Calculated properties

1. a-InGaZnO$_{4}$ (cooling rate 3 K/ps), H atom (neighbours Zn at 1.64 Å (which has 3 O), In at 2.06 Å (4 O); nearest O at 2.71 and 2.75 Å) at an O vacancy holding one H (charge +1; as H on metal; the missing O was bonded to 1 In, 1 Ga and 2 Zn; nearest metals Zn at 1.8 Å, In at 2.2 Å, Zn at 2.3 Å, Zn at 3.0 Å and Ga at 3.1 Å): r2SCAN (remark: such values missed their lab check, which had only other elements; a learned potential made the glass) quadrupole coupling C_Q of ²H 0.050 MHz, field-gradient asymmetry η 0.51